Simulation summary

[LAK on r2SCAN geometries] amorphous In-Ga-Zn oxide (In:Ga:Zn = 3:1:1), Ga atom (bonded to 5 O; 3.18 Å from the defect) at an O vacancy holding one H (charge +1; as H on metal; the missing O was bonded to 3 In and 1 Zn; nearest metals In at 2.1 Å, In at 2.2 Å, Zn at 2.2 Å, In at 2.4 Å and Ga at 2.9 Å) (remark: such values missed their lab check; a learned potential made the glass): ⁷¹Ga quadrupole coupling constant (C_Q) = 10.6 MHz
[RPBE//r2SCAN+rVV10] hydroxylated bixbyite In2O3(111), with 3.4 bridging OH per nm², etch step *In + *OH + HF(g) → *In-F + H2O(g) (HF turning OH into H2O), 1.78 nm² cell (remark: not checked against measurements): E_ads of the reactant (negative if bound) = -0.63 eV, ΔE (separated reactants → separated products) = -0.48 eV, energy of the separated products relative to the separated reactants for the best site found = -0.48 eV, energy of the adsorbed products relative to the separated reactants = -0.76 eV